{"compound": "CuNiMn2O6", "space_group": "P1", "method": "r2SCAN+U", "net spin moment [μB/atom]": 0.30}